Simulation summary

Within DFT (r2SCAN), Hf4InGa (C2/m) is found to have a heat of formation of -0.28 eV atom⁻¹. Within DFT (r2SCAN), TaMoIr2 (Pmmm) is found to have a heat of formation of -0.48 eV atom⁻¹. Within DFT (PBEsol), Mg3Te2S (Cc) is found to have a heat of formation of -1.00 eV atom⁻¹. Cu2InBSe4 (I-4) was studied in DFT (LDA), where its heat of formation equals -0.24 eV atom⁻¹. Within DFT (r2SCAN), ScZn2Si (P4/mmm) is found to have a heat of formation of -0.40 eV atom⁻¹. Na2TaSBr5 (I4mm) was studied in r2SCAN+rVV10, where its heat of formation equals -1.43 eV atom⁻¹. Within DFT (r2SCAN), FrTl2NbS4 (I-42m) is found to have a heat of formation of -1.02 eV atom⁻¹. Within DFT (r2SCAN), La2SbTe (P4/mmm) is found to have a heat of formation of -1.73 eV atom⁻¹. TaIrCu (Imm2) was studied in DFT (r2SCAN), where its heat of formation equals -0.39 eV atom⁻¹. ordered Cd0.25Hg0.75Se0.25Te0.75 (R3m) was studied in DFT (LDA), where its heat of formation equals -0.21 eV atom⁻¹. Within PET-OMat-S (machine-learned potential), BeAg2SiS4 (I-4) is found to have a heat of formation of -0.56 eV atom⁻¹. Within hybrid DFT (HSE06), LiZn2GaO4 (I-42m) is found to have a heat of formation of -1.81 eV atom⁻¹. Within WC, LuSc3O6 (R3) (remark: doubtful: it includes the strain energy of another functional's geometry) is found to have a heat of formation of -3.60 eV atom⁻¹. ordered TaAs0.5P0.5 (Cm) was studied in BEEF-vdW, where its heat of formation equals -0.69 eV atom⁻¹. ordered AgGe0.5Si0.5Te2 (Fmm2) was studied in DFT (LDA), where its heat of formation equals 0.03 eV atom⁻¹. Within AM05, Ga3P2As (Pmm2) (remark: doubtful: it includes the strain energy of another functional's geometry) is found to have a heat of formation of -0.38 eV atom⁻¹.